an As dangling bond (backed by one Al, one Ga and one In) near the interface of Al2O3 on As-terminated In0.5Ga0.5As(001), 1.1 Å into the In0.5Ga0.5As from interface 1, the upper As-terminated (001) face of In0.5Ga0.5As against Al2O3, total charge 0, reaction: As-H + H′2 → As-H′ + HH′ by r2SCAN+rVV10 (remark: one path at one site in one model; an end point may not be fully relaxed; the path dips below its end; not checked against measurements) => product-state energy referenced to the isolated neutral passivated defect and gaseous H₂ 0.43 eV